Compound	Space group	System	Method	Remark	Result	experiment
zincblende zinc(II) selenide	F-43m, #216	(110) plane strained biaxially by -0.75%	GGA-PBEsol	-	energy relative to the unstrained cell 1.091 meV/atom; mean in-plane stress, positive in tension -0.916 GPa	-
FeCoPdCu	Pmmm	+3% biaxial strain in the (001) plane, other dimensions held	GGA-PBEsol	-	magnetic moment 1.25 μB per atom	-
Tl3SbTe3	R3m, #160	-	GGA-PBEsol	-	formation energy -0.16 eV per atom	-
AuIn4	C2/m, #12	-	MS2	-	density of states within about 0.2 eV of the Fermi level 0.390 states/eV per atom	-
Fe2Co3Ni3	P-4m2, #115	-	GGA-PBE	-	volume 11.1 Å³ per atom	-
fluorite-type Al2Cu	Fm-3m, #225	(111) plane strained biaxially by +1%	PET-MAD-S 1.6 (machine-learned potential)	-	energy relative to the unstrained cell 2.199 meV/atom; mean in-plane stress, positive in tension 2.196 GPa	-
Mn3C	Cmcm	at 6 GPa	LDA	doubtful	computed band gap 0.00 eV	-
KVSe2	R3m, #160	-	GGA-PBEsol	-	density of states within about 0.2 eV of the Fermi level 1.069 states/eV per atom; mean Fermi velocity 0.937 10⁵ m/s; spin polarisation near the Fermi level 100 %; largest spin moment on one atom 1.863 μB	-
WReTe4	P-6m2	at 0.5 GPa	rVV10	-	density of states within about 0.2 eV of the Fermi level 0.539 states/eV per atom; spin polarisation near the Fermi level 24.72 %; largest spin moment on one atom 0.426 μB	-
beta-GaS	P63/mmc	-	r2SCANh	-	computed smallest direct gap 2.653 eV	smallest direct gap = 3.05 eV (hexagonal)
Li4BaN2	I41/amd, #141	-	GGA-PBE	-	electron effective mass 0.30 electron masses	-
Hf3CN	R3m, #160	-	GGA-PBEsol	-	resistivity times mean free path, ρλ (along c) 17.37 10⁻¹⁶ Ω m²	-